{"compound": "bare (110)-oriented molybdenum surface", "system": "surface Mo atom (bonded to H and 10 Mo, and to 2 C of the adsorbate; 0.1 Å above the adsorbate-free surface's top heavy atom) beside intact adsorbed (2,4-dimethylpentadienyl)(ethylcyclopentadienyl)ruthenium, coverage 0.89 × 10¹⁴ cm⁻²", "method": "PBEsol ΔSCF on r²SCAN+rVV10 geometries", "remark": "its lab check passed, but had no case like this; partly dissociated, with a bond stretched by over 18%", "Mo 3d5/2 BE (vs. E_F, one-point calibration to experiment) [eV]": 227.91, "Mo 3d5/2 binding energy shift relative to the substrate peak [eV]": 0.01}
{"compound": "NH2/H-terminated AlN(10-10) (one NH2 on each top-layer Al, one H on each top-layer N)", "system": "Mo atom (bonded to 2 O and 2 Cl, and to 2 N of the surface) of intact adsorbed MoO2Cl2, coverage 1.08 × 10¹⁴ cm⁻²", "method": "HSE06 ΔSCF on r²SCAN+rVV10 geometries", "remark": "its lab check passed, but had no case like this; its calibration, in a metal, may not carry over; less sure, as electrons probably drifted into a level that the hole pulls down; functionals disagree widely; less sure for a transition metal in a compound", "Mo 3d5/2 binding energy (referenced to the vacuum level of the adsorbate-free surface, calibrated to one measured line) [eV]": 236.86}